Calculated properties

* second transition state in the aqueous cleavage of the Si-O bond of Si(OH)3-OH by OH⁻, no further explicit waters, etchant at 1 mol/L, associative path; at this point: Si-O breaks: ωB97M-V/SMD//B3LYP-D4 Si-O Wiberg bond order (bond to the leaving group) 0.21, intrinsic atomic orbital charge on the central Si 1.91 e, intrinsic atomic orbital charge on the leaving O -1.10 e
* second intermediate in the aqueous cleavage of the Si-O bond of Si(OH)F2-OH by HF2⁻ with NH4⁺, 3 further explicit waters, etchant at 1 mol/L, its parts already together, associative path; at this point: adduct: ωB97M-V/SMD//B3LYP-D4 Si-O Wiberg bond order (bond to the leaving group) 0.58, intrinsic atomic orbital charge on the central Si 2.03 e, intrinsic atomic orbital charge on the leaving O -0.75 e
* the third transition state in the aqueous cleavage of the Si-O bond of Si(OSiH3)3-OSiH3 (a cluster model of SiO2) by H2F3⁻, 3 further explicit waters, etchant at 1 mol/L, associative path; at this point: Si-O breaks: ωB97M-V/SMD//B3LYP-D4 Si-O Wiberg bond order (bond to the leaving group) 0.20, intrinsic atomic orbital charge on the central Si 1.94 e, intrinsic atomic orbital charge on the leaving O -0.87 e
* 1st intermediate of Si-O cleavage by aq. HF2⁻ (Si(OH)2F-OSiH3, cluster model for SiO2), 6 further explicit waters, etchant at 1 mol/L, associative path; at this point: adduct: ωB97M-V/SMD//B3LYP-D4 Si-O Wiberg bond order (bond to the leaving group) 0.68, intrinsic atomic orbital charge on the central Si 1.94 e, intrinsic atomic orbital charge on the leaving O -1.02 e